Calculated properties

face-centered cubic Pt, ε_biax = +2.4% in the (111) plane, all other strains zero by LAK -> density of states at the Fermi level 2.130 states/eV per atom, mean Fermi velocity 3.647 10⁵ m/s, energy relative to the unstrained cell 21.85 meV/atom, mean in-plane stress, positive in tension 8.812 GPa
TiMoN2 (P-6m2), +1.2% uniaxial strain along [1-100] by DFT-PBEsol -> density of states within about 0.2 eV of the Fermi level 0.612 states/eV per atom, mean Fermi velocity 2.609 10⁵ m/s